Crystal & Space group & System & expt. & Theory & Result \\
\hline
Mn$_2$SiMoO$_7$ & Cm, No. 8 & - & - & GGA-PBEsol & hole mass (harmonic mean over directions) 1.368 m_e; largest spin moment on one atom 3.818 μB \\
yttrium scandium indium nitride (YScInN$_3$) & P-3m1, No. 164 & +3% (0001) biaxial strain & - & GGA-PBE & hole mass (harmonic mean over directions) 0.597 m_e; mean in-plane stress, positive in tension 10.28 GPa \\
As2SeTe2 & R-3m & - & - & MS2 & hole mass (harmonic mean over directions) 0.113 m_e \\
SnGeSe$_2$ & - & nanosheet, under an in-plane biaxial strain of +2.4% & - & PW91 & hole mass (harmonic mean over directions) 0.333 m_e; energy relative to the unstrained cell 7.282 meV/atom; mean in-plane stress, positive in tension 1.007 N/m \\
cesium indium molybdenum sulfide (CsInMoS$_4$) & F-43m, No. 216 & - & - & GGA-PBE & hole mass (harmonic mean over directions) 0.949 m_e \\
Al5GaAs4Sb2 & P1 & -2% biaxial strain in the (100) plane & - & LDA & hole mass (harmonic mean over directions) 0.171 m_e \\
cesium lithium tin nitride (CsLiSnN$_2$) & P-4m2, No. 115 & +1% (001) biaxial strain & - & PBEsol+D3(BJ) & hole mass (harmonic mean over directions) 1.436 m_e; energy relative to the unstrained cell 1.530 meV/atom; mean in-plane stress, positive in tension 1.335 GPa \\
zinc-blende ZnS & F-43m & - & hole mass 0.59 m_e (zincblende, 300 K) & GGA-PBE & hole mass (harmonic mean over directions) 0.365 m_e \\
lanthanum lutetium aluminum oxide (LaLuAl$_2$O$_6$) & I-42m, No. 121 & +2.4% (100) biaxial strain & - & GGA-PBEsol & hole mass (harmonic mean over directions) 0.913 m_e; mean in-plane stress, positive in tension 9.462 GPa \\
ScAlO3 & Pm-3m & - & - & LAK & hole mass (harmonic mean over directions) 0.673 m_e \\
indium gallium nitride (InGa$_4$N$_5$) & R3m, No. 160 & - & - & GGA-PBEsol & hole mass (harmonic mean over directions) 0.427 m_e \\
tantalum oxide (Ta$_2$O$_5$) & Pmmn, No. 59 & +3% strain along [001], no Poisson relaxation & - & GGA-PBE & hole mass (harmonic mean over directions) 2.268 m_e \\